| Crystal | Symmetry | System | Method | Remark | Result |
|---|---|---|---|---|---|
| Hg5CdS2Te4 | P3m1, trigonal | - | r2SCAN | - | formation energy -0.2 eV atom⁻¹ |
| Al2CdSeTe3 | P1, triclinic | uniaxial strain ε = -1.5% along [010] | PBEsol | - | minimum optical phonon frequency ω_min at the Γ point (imaginary modes negative) 51.70 1/cm; ⟨ε∞⟩ 8.024; directionally averaged long-wavelength refractive index 2.833 |
| Hg3Cd2SSeTe3 | Cm, monoclinic | - | HSE06 | doubtful: it includes the strain energy of another functional's geometry | mixing enthalpy with respect to Cm Cd5SSeTe3 and Cm Hg5SSeTe3 -3.267 meV/atom |
| CuScHf | P4/mmm, tetragonal | - | HSE06 | - | volume 19 Å³ per atom |
| In2PSb | P3m1, trigonal | - | HISS | - | calculated VBM–CBM gap 0.2 eV |
| CuLaOTe | P4/nmm, tetragonal | lattice parameters set to AcCuOTe values | HSE06 | - | minimum optical phonon frequency ω_min at the Γ point (imaginary modes negative) 34.27 1/cm |
| 4H hexagonal Ag | - | uniaxial strain ε = -2.4% along [11-20] | EAM (force field) | - | minimum optical phonon frequency ω_min at the Γ point (imaginary modes negative) 50.33 1/cm |
| Mg2BeZn3Te6 | P3m1 | - | TASK | - | harmonic mean of the directional hole effective masses 0.403 m₀ |